Calculations on B on C's site next to O on C's site in 4H-SiC in P63mc (4H polytype, charge 0, Cs symmetry, atom: the defect's B, with 4 Si as neighbours) with RPBE at r²SCAN's lattice yield a single-atom (Einstein) wavenumber (stiffest axis, with all other atoms held) of 838 cm-1.
With G₀W₀@r²SCAN + r²SCAN relaxation energies, we obtain for substitutional Sc on the B site (Sc_B) in zincblende BP in F-43m (remark: not converged with the cell's size; less sure for a partly filled d or f shell; not checked against measurements) a transition level above valence band (+2/+1) of 0.31 eV.